Simulation summary

formula	symmetry	case	method	remark	shortest F–Si bond length, q = +1 [angstrom]
zirconium silicate	I41/amd, No. 141	fluorine interstitial (F_i)	HSE	the guest may have taken a host atom's site	1.62